Calculated properties

H–P bond breaking in PH* to yield H* and P* on Si-terminated IrSi(011) (crystal axes b < a < c) | optB88-vdW//rev-vdW-DF2 (remark: the same calculation in rev-vdW-DF2 missed its lab check) | activation barrier from the adsorbed reactant 0.30 eV
the transition state of the gas-phase silylation BCl3 + SiH4 → BCl2SiH3 + HCl, singlet path | ωB97X-D3(BJ) | H-Cl distance (forming bond) 1.49 Å | H-Cl Mayer bond order (forming bond) 0.49
interstitial H in amorphous In2O3, charge -1, with H bonded to In at 1.94 Å, In at 2.08 Å, and 2.66 Å from the nearest O | r2SCAN (remark: a learned potential made the glass; this method's wavenumbers just missed their lab check) | highest harmonic wavenumber of H 1238 cm-1 | Bader charge of H -0.47 e
amorphous In-Ga-Zn oxide (In:Ga:Zn = 3:1:2), Zn atom (bonded to 6 O; to 4 O without the defect; 2.42 Å from the defect) at interstitial H (charge +1; as a hydroxyl; nearest metals Zn at 2.4 Å, In at 2.5 Å, Ga at 2.6 Å, Ga at 2.9 Å and In at 2.9 Å) | HSE06 on r2SCAN geometries (remark: such values missed their lab check; a learned potential made the glass; includes a lasting rearrangement of the glass; the sign means little, as η is near 1) | quadrupole coupling C_Q of ⁶⁷Zn -18.4 MHz
Al₃Y in P6₃/mmc, Al self-interstitial, non-split, open-site interstitial, lowest E_f of those found | r2SCAN + dilute-defect thermodynamics with r2SCAN vibrations (remark: not checked against measurements) | log10 of the equilibrium concentration per lattice site at 400 °C (stoichiometric crystal) -22.2 | log10 of the equilibrium concentration per lattice site at 400 °C (0.2 at.% excess Al) -20.0 | log10 of the equilibrium concentration per lattice site at 400 °C (0.2 at.% excess Y) -26.5
vacancy-compensated HfO₂:Al (space group Pca21, 12.5 at.% Al on a cation basis, 3.12% of O sites empty, dopants filling neighboring cation planes ⊥ c in turn), stress-free conditions, Hf₂₈Al₄O₆₂ computational cell, 32 formula units reversing polarization by the lowest-barrier unconstrained path located | HSE06 on r2SCAN+rVV10 geometries | computed band gap (at the transition state) 5.69 eV
Si-terminated PtSi(011) bearing an OH adlayer (axes b < a < c), cell cross-section 1.58 nm^2 | rev-vdW-DF2 (remark: the surface itself rearranges; at best metastable in rev-vdW-DF2; may be far too high, as forms that rebuild the surface were set aside) | work function (12.7 per nm²) 5.38 eV | mean Bader charge per adsorbate (12.7 per nm²) -0.77 e
amorphous SiO_x (x = 1.75) in a supercell of composition Si₄₀O₇₀, reaction Si-O + HF → Si-F + H-O of one molecule with one Si-O bond, for one 1.63 Å Si–O bond selected for low product energy, attacked Si coordinated by 4 O, leaving O by 2 Si, Si–O–Si angle 139° | PBE0-D3(BJ) on r2SCAN+rVV10 geometries (remark: the same calculation in r2SCAN+rVV10 missed its lab check on reaction energies; the glass is a bond-switching model) | reaction energy (from the free gas and the empty glass, negative if favourable) -0.88 eV
the gas-phase oxidative addition Ru(CH2CHCHCH2)(CO)2 + HCl → RuH(CH2CHCHCH2)Cl(CO)2 | transition-state theory with Eckart tunneling on r2SCAN-D4//ωB97X-D3(BJ) (remark: the same calculation in ωB97M-V missed its lab check on rates; part of the path wasn't followed, so the barrier may be higher; overstated, as the saddle lies below the reactants; may be far slower at low pressure) | log10 of the rate constant in cm³ molecule⁻¹ s⁻¹ (100 °C, high-pressure limit) -10.1 | log10 of the rate constant in cm³ molecule⁻¹ s⁻¹ (200 °C, high-pressure limit) -10.8 | log10 of the rate constant in cm³ molecule⁻¹ s⁻¹ (300 °C, high-pressure limit) -11.2 | log10 of the rate constant in cm³ molecule⁻¹ s⁻¹ (400 °C, high-pressure limit) -11.5
gas-phase bond fission of SbCl₃(NH₃) yielding SbCl₂(NH₃) + Cl | CCSD(T)//ωB97X-D3(BJ) (remark: not checked against measurements) | bond dissociation energy at 0 K 3.45 eV
isolated Be⁰–Au⁰ atom pair, energies in the center-of-mass system, classical scattering by the repulsive branch of the lowest state identified | scalar-relativistic r2SCAN (remark: not checked against measurements) | momentum-transfer cross section (at 100 eV) 2.50 Å² | momentum-transfer cross section (at 300 eV) 1.42 Å² | momentum-transfer cross section (at 1000 eV) 0.657 Å² | momentum-transfer cross section (at 3000 eV) 0.290 Å²
beta-trisilicon tetranitride, complex formed by H at an interstitial site and C replacing N, charge -1, spin 1/2, on the N site with 3 Si at a mean 1.74 Å, about Cs symmetry, nucleus: C with 1 H at 1.11 Å and 3 Si at 1.82 Å, part of the defect, 3.66 Å from the atom with the most spin | HSE06 (remark: this charge is never the stable one) | isotropic ¹³C hyperfine coupling a -0.21 MHz | axial ¹³C hyperfine coupling b (A∥ = a + 2b) 0.40 MHz | net spin on the atom (in its Voronoi cell) 0.019 electrons | net p spin on the atom (in its PAW sphere) -0.002 electrons